formula; system; functional; remark; result
hydroxylated (101) surface of α-cristobalite SiO2, 4.9 OH nm⁻², all single silanols; "reaction O-SiMe2(NMe2)* + H2O → O-SiMe(NMe2)(OH)* + CH4 (co-reactant's ligand exchange; following O-H* + SiMe2(NMe2)2 → O-SiMe2(NMe2)* + HNMe2; the grafted Si is bonded to one O of the surface), 1.63 nm² cell"; r2SCAN+rVV10; not checked against measurements; "pre-reaction adsorption energy, negative when bound -0.76 eV; reaction energy from separated reactants to separated products -1.10 eV; reaction energy for the lowest-energy site found, between separated reactants and separated products -1.41 eV; energy change from separated reactants to products still adsorbed on the surface -1.26 eV; desorption energy of the gas-phase product 0.17 eV"
Cl-passivated Si(001)-(2×1) with −1.5% biaxial in-plane strain; reaction H(g) + Cl* → HCl(g) (abstraction by a radical) at a surface Si atom, 2.29 nm² cell; r2SCAN+rVV10; not checked against measurements; "pre-reaction adsorption energy, negative when bound -0.05 eV; reaction energy from separated reactants to separated products -0.38 eV; energy change from separated reactants to products still adsorbed on the surface -0.59 eV; desorption energy of the gas-phase product 0.22 eV"
F-terminated Si0.5Ge0.5(100)-(2×1) with one F per dimer atom; etch step (*GeF)(*Si)2SiF + HF(g) → (*GeF)(*Si)SiF2 + *SiH (HF breaking the Si-Si back bond), at the Si that starts bonded to F at 1.60, Si at 2.35, Si at 2.36 and Ge at 2.47 Å, whose 2.36 Å bond breaks, 1.22 nm² cell; HSE06-D3(BJ)//r2SCAN+rVV10; "not checked against measurements; one random arrangement of the alloy"; "initial-state adsorption energy E_ad (negative for binding) -0.48 eV; product energy relative to the separated reactants -0.68 eV"